{"formula": "amorphous Si75Ba15Al10 oxynitride with 16% N", "xc": "r2SCAN+rVV10", "remark": "a learned potential made the glass; the cells have voids; this method failed its lab check; its conductivities tend to be low", "κ_AF(300 K) [W/(m K)]": 0.811, "thermal diffusivity α at 300 K [mm²/s]": 0.453}